zinc blende aluminum antimonide(110) surface, film thickness 6.6 Å by PBE → valence band maximum below the vacuum level 4.89 eV; vs measured: ionisation energy 5.22 eV (single crystal, (110) face, 2e+17 carriers per cm³, 300 K, p-type, photoemission threshold)
w-boron nitride(10-10) surface, film thickness 4.4 Å by revPBE → valence band maximum below the vacuum level 5.76 eV
LuAgSe2(001) surface (space group P212121), film thickness 6.7 Å by r²SCAN → valence band maximum below the vacuum level 6.49 eV
ordered Cd0.5Hg0.5S0.5Se0.5(11-20) surface (space group R3m), film thickness 8.6 Å by PBE+D3 → valence band maximum below the vacuum level 5.64 eV
ordered In0.5Ga0.5P(11-20) surface (space group P3m1), film thickness 4.0 Å by HSE06 → valence band maximum below the vacuum level 6.13 eV
Cu3In2AlO6 (space group C2/m), (100) surface, 10.1 Å film by r²SCAN+rVV10 → valence band maximum below the vacuum level 4.99 eV
calcium carbide-I(110) surface, film thickness 10.8 Å by r²SCAN → valence band maximum below the vacuum level 5.18 eV
Hg2SSe (space group P3m1), (11-20) surface, 6.4 Å film by HSEsol → valence band maximum below the vacuum level 6.25 eV
ordered Cd0.5Hg0.5Te(11-20) surface (space group R3m), film thickness 9.4 Å by rSCAN → valence band maximum below the vacuum level 5.42 eV
InGaNSb(11-20) surface (space group R3m), film thickness 3.9 Å by vdW-DF-C09 → valence band maximum below the vacuum level 4.99 eV
wurtzite MgSe (space group P63mc), (10-10) surface, 11.0 Å film by RPBE+D3 → valence band maximum below the vacuum level 6.27 eV
Mg2CdO3(010) surface (space group Immm), film thickness 6.7 Å by PBEsol → valence band maximum below the vacuum level 5.06 eV